Calculated properties

We ran HSE06 on S_{N} in β-trisilicon tetranitride (2c site, 3-fold coordinated by silicon, average site–Si distance 1.73 Å) and found that its distance between S and its nearest neighbor Si in the +1 charge state is 2.10 Å, its S off-site displacement, q = +1 is 0.01 Å, its distance between S and its nearest neighbor Si in the -1 charge state is 2.04 Å and its S off-site displacement, q = -1 is 0.24 Å.